r²SCAN ΔSCF on r²SCAN+rVV10 geometries gives a surface O atom (bonded to 2 Al, and to W of the adsorbate; accepting an H bond from O; level with the adsorbate-free surface's top heavy atom; one of 2 alike) beside the adsorbed product of the step O-H* + O-WF5* → (O)2WF4* + HF (earlier: WF6 binds at O-H and loses F as HF) on hydroxylated α-Al2O3(0001) (15.3 bridging OH/nm²) (coverage 0.73 per nm²) (remark: its lab check passed, but had no case like this; the product may have lower forms) an O 1s binding energy (referenced to the vacuum level of the adsorbate-free surface, calibrated to one measured line) of 534.73 eV, an O 1s binding energy shift relative to the substrate peak of 0.49 eV, an O 1s initial-state shift vs. the substrate line of 0.80 eV and a relaxation contribution to the O 1s chemical shift with respect to the substrate peak of -0.31 eV.
PBEsol ΔSCF on r²SCAN+rVV10 geometries predicts that a surface O atom (bonded to 2 Ga, and to C of the adsorbate; 0.9 Å above the adsorbate-free surface's top heavy atom) beside intact adsorbed acetic acid on bare β-Ga2O3(010) (coverage 0.73 per nm²) (remark: its lab check passed, but had no case like this; the surface is metastable, as it has a lower form; at best metastable, as a reacted form is lower; a bond of the surface opens) has an O 1s binding energy (referenced to the vacuum level of the adsorbate-free surface, calibrated to one measured line) of 537.68 eV and an O 1s binding energy shift relative to the substrate peak of 1.26 eV.
PBEsol ΔSCF on r²SCAN+rVV10 geometries predicts that a surface O atom (bonded to Hf, and to O of the adsorbate; 0.3 Å above the adsorbate-free surface's top heavy atom) beside intact adsorbed O3 on pristine monoclinic HfO2(001) (coverage 0.95 per nm²) (remark: its lab check passed, but had no case like this; the surface is metastable, as it has a lower form; at best metastable, as a reacted form is lower; a bond of the surface opens; less sure, as electrons probably drifted into a level that the hole pulls down) has an O 1s binding energy (referenced to the vacuum level of the adsorbate-free surface, calibrated to one measured line) of 537.34 eV and an O 1s binding energy shift relative to the substrate peak of 1.16 eV.
HSE06 ΔSCF on r²SCAN+rVV10 geometries predicts that a surface O atom (bonded to Si, and to Ti of the adsorbate; 0.3 Å below the adsorbate-free surface's top heavy atom) beside the adsorbed product of the step O-Ti(C5H5)(NMe2)2* + O3 → O-Ti(NMe2)2(C5H5O3)* (earlier: TiCp(NMe2)3 binds at O-H and loses NMe2 as HNMe2) on low-cristobalite SiO2 (101) facet terminated by single silanols at 4.9/nm² (coverage 0.61 per nm²) (remark: its lab check passed, but had no case like this; the product may have lower forms) has an O 1s binding energy (referenced to the vacuum level of the adsorbate-free surface, calibrated to one measured line) of 536.73 eV and an O 1s binding energy shift relative to the substrate peak of -1.23 eV.
r²SCAN ΔSCF on r²SCAN+rVV10 geometries gives a surface O atom (bonded to H and Zn, and to Hf of the adsorbate; donating an H bond to O; 0.1 Å below the adsorbate-free surface's top heavy atom) beside the adsorbed product of the step O-H* + Hf(NEtMe)4 → O-Hf(NEtMe)3* + HNEtMe on hydroxylated w-ZnO(10-10), 3.0 OH_t + 3.0 OH_b + 3.0 H2O per nm² (coverage 0.75 per nm²) (remark: its lab check passed, but had no case like this; the product may have lower forms) an O 1s binding energy (referenced to the vacuum level of the adsorbate-free surface, calibrated to one measured line) of 535.45 eV, an O 1s binding energy shift relative to the substrate peak of 0.50 eV, an O 1s initial-state shift vs. the substrate line of -0.40 eV and a relaxation contribution to the O 1s chemical shift with respect to the substrate peak of 0.90 eV.
HSE06 ΔSCF on r²SCAN+rVV10 geometries gives an O atom (bonded to C; one of 5 alike) of intact adsorbed Mo(CO)6 on bare GaN(10-10) (coverage 1.01 per nm²) (remark: its lab check passed, but had no case like this) an O 1s binding energy (referenced to the vacuum level of the adsorbate-free surface, calibrated to one measured line) of 538.54 eV.
r²SCAN ΔSCF on r²SCAN+rVV10 geometries gives a surface O atom (bonded to 3 Zr, and to Ti of the adsorbate; 0.8 Å below the adsorbate-free surface's top heavy atom) beside the adsorbed product of the step O-H* + TiCl4 → O-TiCl3* + HCl on hydroxylated (-111) surface of monoclinic ZrO2 with 4.5 bridging OH groups per nm² (coverage 0.75 per nm²) (remark: its lab check passed, but had no case like this; the product may have lower forms) an O 1s binding energy (referenced to the vacuum level of the adsorbate-free surface, calibrated to one measured line) of 534.87 eV, an O 1s binding energy shift relative to the substrate peak of 0.21 eV, an O 1s initial-state shift vs. the substrate line of 0.33 eV and a relaxation contribution to the O 1s chemical shift with respect to the substrate peak of -0.12 eV.
HSE06 ΔSCF on r²SCAN+rVV10 geometries predicts that an O atom (bonded to 2 Si of the surface) of reacted SOCl2 (split into Cl2S (with no bond to the surface) and O (on Si)) on Si(100)-(2×1), with one Cl on each dimer atom (coverage 0.85 per nm²) (remark: its lab check passed, but had no case like this; other products may be lower) has an O 1s binding energy (referenced to the vacuum level of the adsorbate-free surface, calibrated to one measured line) of 536.99 eV.
HSE06 ΔSCF on r²SCAN+rVV10 geometries predicts that an O atom (in C4H10AlO; bonded to C and Al; accepting an H bond from O) of the adsorbed product of the step O-H* + AlMe2(OiPr) → O-AlMe(OiPr)* + CH4 on hydroxylated anatase TiO2(001), with 4.7 terminal OH per nm² (coverage 0.78 per nm²) (remark: its lab check passed, but had no case like this; the real surface's full reconstruction is left out; the product may have lower forms) has an O 1s binding energy (referenced to the vacuum level of the adsorbate-free surface, calibrated to one measured line) of 536.89 eV and an O 1s binding energy shift relative to the substrate peak of 1.13 eV.
HSE06 ΔSCF on r²SCAN+rVV10 geometries predicts that a surface O atom (bonded to In and Zn, and to B of the adsorbate; 0.5 Å below the adsorbate-free surface's top heavy atom) beside the adsorbed product of the step O-H* + O-BCl2* → (O)2BCl* + HCl (earlier: BCl3 binds at O-H and loses Cl as HCl) on am-InGaZnO4 with a surface OH concentration of 6.9 per nm² (coverage 0.86 per nm²) (remark: its lab check passed, but had no case like this; one small patch, and a learned potential made the glass; the surface is metastable, as it has a lower form; the product may have lower forms) has an O 1s binding energy (referenced to the vacuum level of the adsorbate-free surface, calibrated to one measured line) of 535.62 eV and an O 1s binding energy shift relative to the substrate peak of 1.09 eV.